- cubic Cd1 Pb1 Yb2 (space group Fm$\bar{3}$m, no. 225): r2SCAN L* 79, CIELAB a* 4, CIELAB b* -7, CIE 1976 a,b chroma 8